Simulation summary

DD-PBE0 on HSE06 geometries predicts that Ga_Ti in rutile titanium dioxide [P4₂/mnm] (charge +1, spin 1, about Cs symmetry, nucleus: Ti with 6 O at 1.83 to 2.13 Å, 2.12 Å from the atom with the most spin) has a ⁴⁷Ti Fermi contact term a_iso of 2.85 MHz, a dipolar hyperfine constant T for ⁴⁷Ti (A∥ = a_iso + 2T) of -0.07 MHz, a quadrupole coupling constant eQV_zz/h for titanium-47 of 15.9 MHz and a net unpaired spin inside the atomic Voronoi polyhedron of -0.036 electrons.